Formula; Symmetry; System; Theory; Remark; Result
BaPdTe; I4₁md, #109; bromine incorporated on the tellurium sublattice; r2SCAN+rVV10 with HSE06 band edges; -; "transition level ε(1+/0) measured from the VBM 1.07 eV; transition level ε(1+/0) measured down from the CBM 0.01 eV"
AgCu₂TaSe₄; P4̄2m, #111; tungsten incorporated on the tantalum sublattice; HSE; -; "transition level ε(1+/0) measured from the VBM 1.19 eV; transition level ε(1+/0) measured down from the CBM 1.12 eV; transition level ε(0/1-) measured from the VBM 2.18 eV; transition level ε(0/1-) measured down from the CBM 0.13 eV"
Ca2SiS4; Pnma; Si on S's site, site 8d at 0.17 0.54 0.27; r2SCAN with HSE06 band edges; further charges may be stable; "transition level ε(4+/2+) measured from the VBM 0.88 eV; transition level ε(4+/2+) measured down from the CBM 3.38 eV; transition level ε(2+/1+) measured from the VBM 1.36 eV; transition level ε(2+/1+) measured down from the CBM 2.89 eV; transition level ε(1+/0) measured from the VBM 1.83 eV; transition level ε(1+/0) measured down from the CBM 2.43 eV"
ZnAlON; Pmc2₁, #26; lithium incorporated on the zinc sublattice; r2SCAN with HSE06 band edges; further charges may be stable; "transition level ε(0/1-) measured from the VBM 1.28 eV; transition level ε(0/1-) measured down from the CBM 2.17 eV"